cristobalite-type BPO<sub>4</sub>, oxygen vacancy defect by HSE06 => transition level above valence band (+2/+1) 2.29 eV, transition level below conduction band (+2/+1) 7.23 eV, transition level above valence band (+1/0) 2.67 eV, transition level below conduction band (+1/0) 6.85 eV
orthorhombic HgAg<sub>2</sub>SiS<sub>4</sub> (Pmn2<sub>1</sub>, no. 31), silver antisite on the mercury site by r2SCAN with HSE06 band edges => transition level above valence band (0/-1) 0.07 eV, transition level below conduction band (0/-1) 1.58 eV
HfZrO4 (Pc), Ga on Hf's site next to Sr on Hf's site, an ordered alloy by r2SCAN (remark: the host may rearrange around Ga_Hf–Sr_Hf(0); the host may rearrange around Ga_Hf–Sr_Hf(-1)) => transition level above valence band (0/-1) 0.12 eV
triclinic Mo<sub>2</sub>Ag<sub>2</sub>O<sub>7</sub>, chlorine dopant on an oxygen site, site 2i at 0.17 0.05 0.67 by r2SCAN with HSE06 band edges => transition level above valence band (+1/0) 2.19 eV, transition level below conduction band (+1/0) 0.89 eV
Ba2InTaO6 (Fm-3m), In on Ta's site by HSE06 (remark: further charges may be stable) => transition level above valence band (0/-2) 0.79 eV, transition level below conduction band (0/-2) 5.09 eV
2H-BaNiO3 (P63/mmc), Y on Ba's site by r2SCAN with HSE06 band edges (remark: further charges may be stable) => transition level above valence band (+1/0) 2.26 eV, transition level below conduction band (+1/0) 0.99 eV
orthorhombic barium yttrium telluride (BaY<sub>2</sub>Te<sub>4</sub>) (Pnma, no. 62), yttrium antisite on the barium site by r2SCAN+rVV10 with HSE06 band edges => transition level above valence band (+1/0) 1.38 eV, transition level below conduction band (+1/0) 0.03 eV
chalcopyrite Ga<sub>0.5</sub>Al<sub>0.5</sub>As, magnesium dopant on a gallium site by r2SCAN with HSE06 band edges => transition level above valence band (0/-1) 0.05 eV, transition level below conduction band (0/-1) 2.03 eV
monoclinic ZrPO<sub>4</sub>F (C2/c, no. 15), niobium dopant on a zirconium site by HSE06 => transition level above valence band (+1/0) 3.29 eV, transition level below conduction band (+1/0) 2.84 eV, transition level above valence band (0/-1) 4.67 eV, transition level below conduction band (0/-1) 1.47 eV
alpha-Al<sub>2</sub>O<sub>3</sub> (R-3c, no. 167), gallium dopant on an aluminum site next to a magnesium dopant on an aluminum site by r2SCAN (remark: some electrons of Ga_Al–Mg_Al(-3) may be the host's own) => transition level above valence band (-1/-3) 7.10 eV
monoclinic titanium sulfide (TiS<sub>3</sub>) (P2<sub>1</sub>/m, no. 11), chlorine dopant on a sulfur site, site 2e at 0.74 0.25 0.45 by r2SCAN+rVV10 with HSE06 band edges (remark: further charges may be stable) => transition level above valence band (+1/0) 1.00 eV, transition level below conduction band (+1/0) 0.08 eV
Al2S3 (I41/amd), interstitial Al by DD-RSH-CAM => transition level above valence band (+3/+1) 2.26 eV, transition level below conduction band (+3/+1) 0.81 eV
monoclinic Al<sub>2</sub>Ag<sub>2</sub>Te<sub>3</sub>Se (C2, no. 5), silicon dopant on an aluminum site by HSE06 (remark: further charges may be stable) => transition level above valence band (+1/-1) 1.58 eV, transition level below conduction band (+1/-1) 0.49 eV
Dy2O3 (Ia-3), interstitial Cr by HSE06 (remark: further charges may be stable; 4f levels left out) => transition level above valence band (+4/+3) 0.34 eV, transition level below conduction band (+4/+3) 5.14 eV, transition level above valence band (+3/+2) 3.01 eV, transition level below conduction band (+3/+2) 2.47 eV, transition level above valence band (+2/+1) 4.27 eV, transition level below conduction band (+2/+1) 1.22 eV
rhombohedral InCdPS (R3m, no. 160), fluorine dopant on a sulfur site by HSE06 => transition level above valence band (+1/0) 1.56 eV, transition level below conduction band (+1/0) 0.01 eV
tetragonal Sn<sub>8</sub>Ba<sub>13</sub>Si<sub>6</sub>As<sub>22</sub> (I-42m, no. 121), indium dopant on a tin site by DD-RSH-CAM => transition level above valence band (+1/0) 0.23 eV, transition level below conduction band (+1/0) 0.94 eV, transition level above valence band (0/-1) 0.47 eV, transition level below conduction band (0/-1) 0.70 eV
fergusonite TaTbO4, magnesium dopant on a terbium site by r2SCAN with HSE06 band edges (remark: further charges may be stable; 4f levels left out) => transition level above valence band (+3/0) 0.87 eV, transition level below conduction band (+3/0) 4.84 eV, transition level above valence band (0/-1) 0.90 eV, transition level below conduction band (0/-1) 4.81 eV
half-Heusler AlLiGe, magnesium dopant on an aluminum site by HSE06 => transition level above valence band (0/-1) 0.02 eV, transition level below conduction band (0/-1) 0.40 eV
hexagonal molybdenum oxide (MoO<sub>3</sub>) (P6<sub>3</sub>/m, no. 176), tantalum dopant on a molybdenum site by DD-RSH-CAM => transition level above valence band (+2/+1) 2.55 eV, transition level below conduction band (+2/+1) 3.48 eV, transition level above valence band (+1/0) 2.95 eV, transition level below conduction band (+1/0) 3.08 eV, transition level above valence band (0/-1) 3.59 eV, transition level below conduction band (0/-1) 2.44 eV
tetragonal strontium titanium oxide (SrTiO<sub>3</sub>) (P4mm, no. 99), chlorine dopant on an oxygen site, site 1b at 0.5 0.5 0.02 by r2SCAN with HSE06 band edges (remark: By its imaginary polar vibration the perfect crystal would distort at 0 K, and these numbers are for the undistorted form) => transition level above valence band (+1/0) 3.36 eV, transition level below conduction band (+1/0) 0.00 eV
ZnAlPSe (R3m), Li on Zn's site by r2SCAN with HSE06 band edges (remark: further charges may be stable) => transition level above valence band (0/-1) 0.62 eV, transition level below conduction band (0/-1) 2.30 eV
geikielite (TiMgO<sub>3</sub>) (R-3, no. 148), hydrogen in an interstitial position by r2SCAN with HSE06 band edges => transition level above valence band (+1/0) 4.14 eV, transition level below conduction band (+1/0) 1.17 eV
2H-WSe<sub>2</sub> (P6<sub>3</sub>/mmc, no. 194), chromium in an interstitial position by HSE06 (remark: further charges may be stable) => transition level above valence band (+2/+1) 0.08 eV, transition level below conduction band (+2/+1) 1.44 eV
monoclinic ZrO<sub>2</sub> (P2<sub>1</sub>/c, no. 14), carbon dopant on an oxygen site next to a chlorine dopant on an oxygen site by PBE0 (remark: the host may rearrange around C_O–Cl_O(+7); C_O–Cl_O(+7) may not be converged; a level of C_O–Cl_O may be missing) => transition level above valence band (+7/+4) 2.85 eV